## ordered InSe0.5S0.5 (No. 187), P-6m2 order with 0% unlike pairs
PET-OMat-S+D3(BJ) (machine-learned potential) results
configurational energy relative to the ordered P-6m2 structure containing 33% unlike pairs: -0.823 meV/atom

## Ga2SeS (P-6m2), P-6m2 order with 0% unlike pairs
PBE+D3 results
remark: doubtful: it includes the strain energy of another functional's geometry
configurational energy relative to the ordered P-6m2 structure containing 33% unlike pairs: 0.077 meV/atom

## ordered AlSe0.5S0.5 (No. 156), P3m1 order with 33% unlike pairs
PBE+D3(BJ) results
configurational energy relative to the ordered P-6m2 structure containing 33% unlike pairs: 0.124 meV/atom